Computed values

## m-ZrO₂, point defect Li_Zr, q = -3, point group C1
PBEsol at r2SCAN's lattice results
defect bond length d_Li-O (shortest): 1.945 angstrom